Computed values

PET-OMAD-S (machine-learned potential) gives monoclinic Ba2Ir2BGe2 (space group C2/m) a Voigt–Reuss–Hill shear modulus of 29.90 GPa, a Young's modulus (Voigt–Reuss–Hill average) of 75.94 GPa, a polycrystalline Poisson's ratio ν (Hill average) of 0.270, an aggregate compressional wave velocity V_P of 3.324 km/s, a transverse wave speed c_T in a polycrystalline solid of 1.866 km/s and an elastic Debye temperature θ_D of 218.9 K.

LMBJ gives In6AlGaSe6S2 (space group P1) a calculated band-gap energy of 1.7 eV.